{"formula": "Al3Cu (11-20) surface", "sg": "No. 166", "case": "4.3 Å thick layer", "xc": "PBEsol", "DOS within ~0.2 eV of E_F [states/eV per atom]": 0.419}
{"formula": "Mo2W (001) surface", "sg": "No. 69", "case": "6.7 Å thick layer", "xc": "PBEsol", "DOS within ~0.2 eV of E_F [states/eV per atom]": 0.939}
{"formula": "MgZn2-type Re2Y (10-10) surface", "case": "9.4 Å thick layer", "xc": "PBE", "DOS within ~0.2 eV of E_F [states/eV per atom]": 0.640}
{"formula": "C2SiW (11-20) surface", "sg": "No. 156", "case": "4.6 Å thick layer", "xc": "r²SCAN", "DOS within ~0.2 eV of E_F [states/eV per atom]": 0.407}
{"formula": "Al4Li5 (10-10) surface", "sg": "No. 164", "case": "7.7 Å thick layer", "xc": "PBEsol", "DOS within ~0.2 eV of E_F [states/eV per atom]": 0.347}
{"formula": "CuPtZr2", "case": "(110) surface slab, thickness ≈ 9 Å", "xc": "PBEsol", "DOS within ~0.2 eV of E_F [states/eV per atom]": 1.004}
{"formula": "beta-tin (110) surface", "case": "4.2 Å thick layer", "xc": "LDA (VWN)", "remark": "doubtful", "DOS within ~0.2 eV of E_F [states/eV per atom]": 0.576}
{"formula": "ZrTiNbN3", "sg": "Imm2", "case": "(010) surface, 6.6 Å film", "xc": "WC", "DOS within ~0.2 eV of E_F [states/eV per atom]": 0.358}
{"formula": "BrN2ScV2 (11-20) surface", "sg": "No. 187", "case": "7.8 Å thick layer", "xc": "PBE", "DOS within ~0.2 eV of E_F [states/eV per atom]": 0.786}
{"formula": "CrMo2", "sg": "No. 139", "xc": "r²SCAN", "DOS within ~0.2 eV of E_F [states/eV per atom]": 0.641, "mean Fermi velocity ⟨v_F⟩ [10⁵ m/s]": 6.051}
{"formula": "rock-salt VC", "sg": "Fm-3m", "xc": "LDA", "DOS within ~0.2 eV of E_F [states/eV per atom]": 0.552, "mean Fermi velocity ⟨v_F⟩ [10⁵ m/s]": 4.730}
{"formula": "C54 titanium disilicide (100) surface", "sg": "No. 70", "case": "6.0 Å thick layer", "xc": "LDA", "DOS within ~0.2 eV of E_F [states/eV per atom]": 0.679}